B3Pd4Zr3 [P321] was studied in r2SCAN, where its D_calc equals 8.70 g/cc, its E_coh equals 5.92 eV/atom and its density of states at the Fermi level equals 0.319 per eV per atom. Within r2SCAN, Sr3PtN2S2 [P1] is found to have a formation energy per atom of -1.5 eV/atom. Within r²SCAN+U, Ni2Rh2O5 [C2/c] is found to have a maximum local magnetic moment of 1.62 μB, a net magnetization of 0.00 T and a lowest energy among non-FM spin configurations, referenced to FM of -45 meV per magnetic atom. Within r2SCAN, the (111) surface of Ba2BiSbO6 [Fm-3m] is found to have an ionization energy of 3.5 eV. TiW [Pm-3m] was studied in r2SCAN, where its D_calc equals 12.14 g/cc, its E_coh equals 6.19 eV/atom and its density of states at the Fermi level equals 1.713 per eV per atom. Within r2SCAN, manganese monoboride [I4_1/amd] is found to have a theoretical bandgap energy of 0.0 eV. When MnB (Pnma) is measured, the band gap is 0 eV (a metal, no gap). Within r²SCAN+U, BeCrFeO4 [Pnma] is found to have a cell volume per atom of 9 Å³/atom. Al2O4V [Imma] was studied in HSE06, where its theoretical direct gap Eg^dir equals 2.81 eV.